According to r2SCAN+U, tetragonal ErCrO4 (space group I4_122) has a rms displacement along one axis at 0 K (Er) of 0.030 Å, a rms displacement along one axis at 0 K (Cr) of 0.036 Å and a rms displacement along one axis at 0 K (O) of 0.060 Å.

According to r2SCAN+rVV10, Sr2GeSe4 (space group Ama2) has a rms displacement along one axis at 0 K (Sr) of 0.050 Å, a rms displacement along one axis at 0 K (Ge) of 0.042 Å and a rms displacement along one axis at 0 K (Se) of 0.047 Å.